DFT results

Within MACE-MPA-0 (machine-learned potential), Fe2PtNiN (space group P4/mmm, no. 123) is found to have a K_0 of 161 GPa. MgAl2N (space group P6_3/mmc, no. 194) was studied in SevenNet-0 (machine-learned potential) (remark: doubtful: it relaxed to a cell whose proportions differ from the given one's by over 8%), where its K_0 equals 83 GPa.